crystal; symmetry; system; method; remark; result
the gas-phase silylation TiCl4 + Si2Cl6 → Ti(SiCl3)Cl3 + SiCl4; -; -; PBE0-D3(BJ)//ωB97X-D3(BJ); not checked against measurements; ΔHr(T = 298 K) 68.0 kJ/mol
monoclinic GaAl7N8; Cm, monoclinic; P incorporated on the Al sublattice (P_Al), an ordered alloy, on the 4b site with 4 N neighbours at a mean 1.89 Å, with the pure elements as reservoirs; HSE06; not checked against measurements; "E_form (EF at midgap) 3.14 eV; most stable charge state with the Fermi level at midgap 2 e; defect formation energy at the valence band maximum (q = +2) -2.09 eV; defect formation energy at the valence band maximum (q = 0) 5.79 eV; defect formation energy at the valence band maximum (q = -2) 15.18 eV"
bimolecular oxidative-addition reaction between Ru(CO)3(g) and N2H4(g) producing Ru(NH2)2(CO)3(g); -; -; ωB97M-V//ωB97X-D3(BJ); "this method missed its lab check on activation energies; spin-contaminated; a lower saddle may exist"; enthalpy of activation at 298 K (singlet pathway, from separated reactants) -0.9 kJ/mol
gas-phase dissociation AlMe2(SiH3) → AlMe2 + SiH3; -; -; ωB97M-V//ωB97X-D3(BJ); not checked against measurements; ΔE_diss(0 K) 3.08 eV
the gas-phase ion-pair formation e⁻ + Fe(CO)3(NCMe) → Fe(CO)3⁻ + MeCN⁺ + e⁻; -; NCMe: acetonitrile; PBE0-D3(BJ)//ωB97X-D3(BJ); "not checked against measurements; a ground state's spin is unsure"; minimum energy thermochemically required for the reaction at 0 K 11.44 eV
reaction CHCCH* → CHC* + CH* on Si-terminated IrSi(011) (axes b < a < c); -; -; harmonic transition-state theory on optB88-vdW//rev-vdW-DF2; the same calculation in rev-vdW-DF2 missed its lab check on barriers; "log10 of the forward rate coefficient in s⁻¹ at 200 °C -6.8; log10 of the forward rate coefficient in s⁻¹ at 300 °C -3.2; log10 of the forward rate coefficient in s⁻¹ at 400 °C -0.7; log10 of the backward rate constant in site⁻¹ s⁻¹ at 300 °C and unit coverages 4.7"
SiO2 on relaxed Si0.5Ge0.5(001); -; "Ge atom (bonded to 2 Si at 2.39 to 2.46 Å and 1 Ge at 2.53 Å; 0.0 Å from the defect's centre; 0.3 Å into the Si0.5Ge0.5 from the interface) at a Ge dangling bond (backed by two Si and one Ge) (charge -1; 0.3 Å into the Si0.5Ge0.5 from the interface) in a stack"; r²SCAN ΔSCF on HSE06 geometries; "atoms' shifts narrowly missed their lab check; one small model of the interface; the alloy is an ordered stand-in"; Ge 2p BE shift vs. the same atom without the defect -1.50 eV
electron-impact fragmentation of SiCl3(NSi2H6) gas into the cation SiCl2(NSi2H6)⁺ and the atomic anion Cl⁻; -; -; PBE0-D3(BJ)//ωB97X-D3(BJ); not checked against measurements; minimum energy thermochemically required for the reaction at 0 K 8.11 eV